Simulation summary

Q: What does rev-vdW-DF2//r2SCAN+rVV10 give for aniline adsorbed on 4H-SiC(0001), with one H on each top Si atom (coverage 1.02 per nm², intact) (remark: not checked against measurements)?
A: The adsorption energy (negative if bound) is -0.43 eV.

Task: estimate the r2SCAN-D4//ωB97X-D3(BJ) result for the gas-phase dissociative ionization e⁻ + MoF5(NCO) → MoF5⁺ + NCO + 2 e⁻ (remark: not checked against measurements).
Answer: thermochemical threshold energy at 0 K 12.52 eV